We ran transition-state theory on ωB97M-V//r2SCAN+rVV10 on the reaction O-TaCl4* + GeH4 → O-TaHCl3* + GeH3Cl (ligand swap with a co-reactant; following O-H* + TaCl5 → O-TaCl4* + HCl; the grafted Ta is bonded to one O and one OH of the surface) on α-cristobalite SiO2(101) with 4.9 single silanols per nm² (1.63 nm² cell) (remark: not checked against measurements; the products lie above the transition state) and found that its log10 r (r in s⁻¹ per free site), from the gas phase at 1 Torr and 100 °C is -8.5, its log10 r (r in s⁻¹ per free site), from the gas phase at 1 Torr and 200 °C is -6.1, its log10 r (r in s⁻¹ per free site), from the gas phase at 1 Torr and 300 °C is -4.5, its log10 r (r in s⁻¹ per free site), from the gas phase at 1 Torr and 400 °C is -3.3, its log10 of the surface reaction rate constant in s⁻¹, starting from the adsorbed state, at 100 °C is -2.9 and its log10 of the surface reaction rate constant in s⁻¹, starting from the adsorbed state, at 200 °C is 0.2. We ran transition-state theory on r2SCAN+rVV10 on the etch step (*Si)3SiF + CF2(g) → (*Si)2SiF-CF2-*Si (CF2 inserting into the Si-Si back bond) on Si(111) with one F on each top Si atom (cell area 1.15 nm²) (remark: this method missed its lab check on barriers) and found that its log10 r (r in s⁻¹ per free site) from the gas phase at 1 Torr, 25 °C is 0.5, its log10 r (r in s⁻¹ per free site) from the gas phase at 1 Torr, 250 °C is 0.7, its log10 r (r in s⁻¹ per free site) from the gas phase at 1 Torr, 600 °C is 1.0, its log10 of the surface reaction rate constant in s⁻¹ at 25 °C, from the adsorbed state is 8.2 and its log10 of the surface reaction rate constant in s⁻¹ at 250 °C, from the adsorbed state is 9.6. When the reaction Si2H6(g) → SiH3* + SiH3* (dissociative adsorption) at the two atoms of one dimer (bare Ge and bare Ge) on otherwise hydrogen-terminated Si(001) 2x1 surface (surface supercell of 2.36 nm²) is calculated with transition-state theory on ωB97M-V//r2SCAN+rVV10 (remark: r2SCAN+rVV10 missed its lab check on barriers), the log10 r (r in s⁻¹ per free site), from the gas phase at 1 Torr and 400 °C is -1.8, the log10 r (r in s⁻¹ per free site), from the gas phase at 1 Torr and 600 °C is -0.9, the log10 r (r in s⁻¹ per free site), from the gas phase at 1 Torr and 800 °C is -0.3, the log10 r (r in s⁻¹ per free site), from the gas phase at 1 Torr and 1000 °C is 0.1, the log10 of the surface reaction rate constant in s⁻¹, starting from the adsorbed state, at 400 °C is 5.0 and the log10 of the surface reaction rate constant in s⁻¹, starting from the adsorbed state, at 600 °C is 6.7. When the etch step (*Ge)2(*GeH)GeH + HF(g) → (*Ge)2(*GeH)GeF + H2(g) (HF replacing H) on hydrogen-passivated Ge(100)-2×1 surface with one hydrogen atom on each dimer atom (in-plane cell area of 1.28 nm²) is calculated with transition-state theory on RPBE//r2SCAN+rVV10 (remark: r2SCAN+rVV10 missed its lab check on barriers), the log₁₀ of the barrier-crossing rate (s⁻¹ per free site) from the gas phase at 25 °C and 1 Torr is -19.1, the log₁₀ of the barrier-crossing rate (s⁻¹ per free site) from the gas phase at 250 °C and 1 Torr is -9.2 and the log₁₀ of the barrier-crossing rate (s⁻¹ per free site) from the gas phase at 600 °C and 1 Torr is -3.9.